Crystal & Symmetry & Case & Theory & Migration energy for vacancy-mediated Si diffusion along the most favorable pathway [eV] \\
\hline
scandium hafnium silicide (ScHfSi2) & Amm2, orthorhombic & ion: Si, by: vacancy, directions: 1 & r2SCAN (on a learned potential's structures, which DFT didn't relax again where its forces were small, with any size correction from that potential's own relaxations) & 1.00 \\